Simulation summary

Compound	Symmetry	Case	Functional	Result
h-BN	P63/mmc	+3% shear strain between [1-100] and [0001]	rVV10	energy relative to the unstrained cell 0.125 meV/atom; shear stress 0.144 GPa
AlSrNaH$_{6}$	F-43m	strained +3% in shear between [001] and [110]	PET-MAD-S 1.6 (machine-learned potential)	energy relative to the unstrained cell 0.823 meV/atom; shear stress 0.821 GPa
ZrAl$_{2}$O$_{5}$	Cmcm	(001)-plane biaxial strain: +1%, cell clamped out of plane	MACE-MPA-0 (machine-learned potential)	energy relative to the unstrained cell 2.880 meV/atom; mean in-plane stress, positive in tension 3.909 GPa
Zn$_{4}$BeS$_{4}$Te	R3m	uniaxial strain ∥ [11-20]: -1.2%	PBEsol	energy relative to the unstrained cell 0.822 meV/atom; uniaxial stress, positive in tension -1.115 GPa
wurtzite InSb	P63mc	+4.5% shear strain between [0001] and [1-100]	r2SCAN	energy relative to the unstrained cell 3.828 meV/atom; shear stress 0.785 GPa
Zn$_{5}$Hg$_{3}$S$_{5}$Se$_{3}$	P3m1	biaxially strained by -1.2% in the (0001) plane	Stillinger-Weber (force field)	energy relative to the unstrained cell 2.315 meV/atom; mean in-plane stress, positive in tension -1.349 GPa
low cristobalite (silicon dioxide)	-	biaxially strained by +2% in the (110) plane	non-SCC DFTB (tight binding)	energy relative to the unstrained cell 1.494 meV/atom; mean in-plane stress, positive in tension 0.886 GPa
Sn$_{3}$S$_{4}$Se$_{2}$	C2/m	uniaxial strain ∥ [010]: -1.5%	r2SCAN+D3(BJ)	energy relative to the unstrained cell 2.048 meV/atom; uniaxial stress, positive in tension -1.816 GPa
Al$_{2}$In$_{3}$AsSb$_{4}$	R3m	biaxially strained by +1% in the (10-10) plane	SevenNet-0 (machine-learned potential)	energy relative to the unstrained cell 1.229 meV/atom; mean in-plane stress, positive in tension 0.606 GPa
MgZnS2	P3m1	+3% uniaxial strain along [1-100], other dimensions held	PET-MAD-S 1.6 (machine-learned potential)	energy relative to the unstrained cell 5.816 meV/atom; uniaxial stress, positive in tension 2.898 GPa
TlCs$_{4}$I$_{4}$Cl	I4	uniaxial strain ∥ [100]: +0.8%	r2SCAN	energy relative to the unstrained cell 0.161 meV/atom; uniaxial stress, positive in tension 0.121 GPa
ZnCdMg$_{2}$O$_{4}$	P-4m2	biaxially strained by +1% in the (001) plane	r2SCAN	energy relative to the unstrained cell 0.460 meV/atom; mean in-plane stress, positive in tension 0.761 GPa